| formula | symmetry | case | method | result |
|---|---|---|---|---|
| MgHOF | Pnma | chlorine incorporated on the oxygen sublattice, 1 out of 8 | DFT-r2SCAN | lattice constant a 10.24 Å; unit cell dimension b 3.126 Å; c 4.986 Å; mean shortest interatomic distance from the doping site 1.594 Å; relative change in volume per atom 12.55 % |
| orthorhombic FeLaO3 | - | barium incorporated on the lanthanum sublattice, 1 out of 8 | DFT-r2SCAN | lattice constant a 5.564 Å; unit cell dimension b 7.868 Å; c 5.577 Å; average distance from the dopant site to its 12 nearest neighbors 2.885 Å; relative change in volume per atom -0.696 % |
| Mo13V2 | P-1 | - | DFT-r2SCAN | lattice constant a 5.184 Å; unit cell dimension b 6.987 Å; c 7.001 Å; D_calc 9.761 g/cm3; average nearest-neighbor distance 2.693 Å; shortest nearest-neighbor distance 2.681 Å |
| Ga2Ca2O5 | Ima2 | - | DFT-r2SCAN | lattice constant a 14.62 Å; unit cell dimension b 5.589 Å; c 5.365 Å; D_calc 4.539 g/cm3; average nearest-neighbor distance 1.979 Å; average distance from Ga to its 4 nearest neighbors 1.904 Å |
| gamma AlTi | - | molybdenum incorporated on the titanium sublattice, 1 out of 16 | DFT-r2SCAN | lattice constant a 2.803 Å; c 4.063 Å; average distance from the dopant site to its 12 nearest neighbors 2.809 Å; relative change in volume per atom -0.559 % |
| Ti2Co2NiSi4 | P-3m1 | Cu substituting for Co, 25% Cu | DFT-r2SCAN | lattice constant a 3.846 Å; c 9.784 Å; average distance from the dopant site to its 8 nearest neighbors 2.430 Å; relative change in volume per atom 1.639 % |
| Al4InZn3Sr2 | C222 | nickel incorporated on the zinc sublattice (4-fold site), 1 out of 9 | DFT-r2SCAN | lattice constant a 6.135 Å; unit cell dimension b 6.155 Å; c 11.29 Å; average distance from the dopant site to its 4 nearest neighbors 2.509 Å; relative change in volume per atom -1.099 % |
| ZnPt7Ca2P3 | I-4m2 | palladium incorporated on the platinum sublattice (site 1 of 4), 1 out of 14 | DFT-r2SCAN | lattice constant a 4.022 Å; c 26.76 Å; average distance from the dopant site to its 12 nearest neighbors 2.822 Å; relative change in volume per atom -0.047 % |